r2SCAN meta-GGA gives Ga-site As in monoclinic gallium oxide (octahedrally coordinated Ga site, q = +2) a distance from As to O (the 2 nearest O) of 1.83 Å, a stretching force constant between As and O (the 2 nearest O) of 9.2 eV/Å², a distance from As to O (the 3rd nearest O) of 1.84 Å, a stretching force constant between As and O (the 3rd nearest O) of 7.6 eV/Å², a distance from As to O (the 4th nearest O) of 1.88 Å and a stretching force constant between As and O (the 4th nearest O) of 5.8 eV/Å².